| compound | symmetry | case | theory | remark | result |
|---|---|---|---|---|---|
| Ag3Al | Pmmn | (100) surface, 9.2 Å film | r²SCAN+rVV10 | doubtful | electronic density of states near the Fermi level (within about 0.2 eV) 0.302 states/eV per atom |
| PdAl₂(311) slab | #225 | 7.1 Å film | r2SCAN meta-GGA | - | electronic density of states near the Fermi level (within about 0.2 eV) 0.439 states/eV per atom |
| MoAl5 | P6322 | (10-10) surface, 12.8 Å film | r²SCAN+rVV10 | - | electronic density of states near the Fermi level (within about 0.2 eV) 0.321 states/eV per atom |
| CoPd(112̄0) slab | #166 | 6.6 Å film | DFT (PBEsol) | - | electronic density of states near the Fermi level (within about 0.2 eV) 1.260 states/eV per atom; spin polarization near the Fermi level -73.39 %; highest spin moment of any atom 1.986 μB |
| Ni2InSb | Pmn21 | (100) surface, 7.7 Å film | DFT (PBE) | - | electronic density of states near the Fermi level (within about 0.2 eV) 0.578 states/eV per atom |
| VMoH(010) slab | #8 | 4.7 Å film | DFT (PBEsol) | - | electronic density of states near the Fermi level (within about 0.2 eV) 0.894 states/eV per atom |
| ordered Sn₀.₅Ge₀.₅(001) slab | #51 | 18.5 Å film, hydrogen-capped | r²SCAN+SOC | - | electronic density of states near the Fermi level (within about 0.2 eV) 0.034 states/eV per atom |
| vanadium(IV) oxide | - | (100)-oriented film, about 11 Å thick, with Se for the outermost O | DFT (PBEsol) | - | electronic density of states near the Fermi level (within about 0.2 eV) 0.460 states/eV per atom; spin polarization near the Fermi level 81.98 %; highest spin moment of any atom 1.007 μB |
| HfTi2N2O | I4mm | (110) surface, 6.5 Å film | DFT (PBE) | - | electronic density of states near the Fermi level (within about 0.2 eV) 0.470 states/eV per atom |
| CoCuSi₂(010) slab | #26 | 5.6 Å film | DFT (PBEsol) | - | electronic density of states near the Fermi level (within about 0.2 eV) 0.632 states/eV per atom |
| Li2RhPtGa4 | R-3m | (10-10) surface, 5.0 Å film | r2SCAN meta-GGA | - | electronic density of states near the Fermi level (within about 0.2 eV) 0.379 states/eV per atom |
| Co2Cu | C2/m | (100) surface, 9.0 Å film | DFT (PBE) | - | electronic density of states near the Fermi level (within about 0.2 eV) 0.962 states/eV per atom; spin polarization near the Fermi level -67.34 %; highest spin moment of any atom 1.746 μB |
| Cr | Im-3m | (110) surface, 4.0 Å film | RPBE | doubtful | electronic density of states near the Fermi level (within about 0.2 eV) 1.246 states/eV per atom |
| η-AuSn₄(001) slab | #68 | 6.5 Å film | r2SCAN meta-GGA | doubtful | electronic density of states near the Fermi level (within about 0.2 eV) 0.545 states/eV per atom |
| CuInAl | - | (110) film, about 9 Å thick | DFT-LDA | doubtful | electronic density of states near the Fermi level (within about 0.2 eV) 0.490 states/eV per atom |
| CoNiGeSi | #4 | - | DFT (PBE) | - | electronic density of states near the Fermi level (within about 0.2 eV) 0.472 states/eV per atom |
| GaHg | P213 | (001) surface, 5.7 Å film | DFT-LDA | - | electronic density of states near the Fermi level (within about 0.2 eV) 0.375 states/eV per atom |
| SnCuO₂ | #99 | ultrathin sheet, 3 layers | PBE+D3(BJ) | doubtful | electronic density of states near the Fermi level (within about 0.2 eV) 0.380 states/eV per atom |
| Pd2Pt4Ge3 | Amm2 | - | DFT (PBE) | - | electronic density of states near the Fermi level (within about 0.2 eV) 0.212 states/eV per atom |
| VMoC₂(101̄0) slab | #166 | 5.2 Å film | vdW-DF-cx | - | electronic density of states near the Fermi level (within about 0.2 eV) 0.606 states/eV per atom |
| AuIn₄ | #12 | - | DFT (PBEsol) | - | electronic density of states near the Fermi level (within about 0.2 eV) 0.394 states/eV per atom |
| Au | - | (111) film, about 12 Å thick | DFT (PBE) | - | electronic density of states near the Fermi level (within about 0.2 eV) 0.309 states/eV per atom |
| cubic columbium carbide | - | - | r2SCAN meta-GGA | - | electronic density of states near the Fermi level (within about 0.2 eV) 0.353 states/eV per atom; mean magnitude of the group velocity on the Fermi surface 8.446 10⁵ m/s |
| PdNiGeSi | #31 | - | DFT (PBE) | - | electronic density of states near the Fermi level (within about 0.2 eV) 0.289 states/eV per atom |
| Ti₃MoCN(010) slab | #44 | 6.3 Å film | PBE+rVV10L | - | electronic density of states near the Fermi level (within about 0.2 eV) 0.644 states/eV per atom |
| AlCu | P4/mmm | (110) surface, 6.0 Å film | DFT (PBEsol) | - | electronic density of states near the Fermi level (within about 0.2 eV) 0.348 states/eV per atom |
| ZrVS₂Se₂ | #6 | - | PBE+D3(BJ) | - | electronic density of states near the Fermi level (within about 0.2 eV) 0.482 states/eV per atom; spin polarization near the Fermi level 73.18 %; highest spin moment of any atom 1.101 μB |
| PtNiSi₂(010) slab | #26 | 11.7 Å film | r²SCAN+SOC | - | electronic density of states near the Fermi level (within about 0.2 eV) 0.480 states/eV per atom |
| BaHfZn₂ | #123 | - | DFT (PBE) | - | electronic density of states near the Fermi level (within about 0.2 eV) 0.658 states/eV per atom; mean magnitude of the group velocity on the Fermi surface 4.017 10⁵ m/s |
| TiSn₂SSe₅ | #8 | - | DFT (PBE) | - | electronic density of states near the Fermi level (within about 0.2 eV) 0.285 states/eV per atom |
| MgCuAl2 | - | (001) film, about 11 Å thick | DFT-LDA | doubtful | electronic density of states near the Fermi level (within about 0.2 eV) 0.463 states/eV per atom |
| TiMo₂(010) slab | #69 | 6.9 Å film | r2SCAN meta-GGA | - | electronic density of states near the Fermi level (within about 0.2 eV) 1.289 states/eV per atom |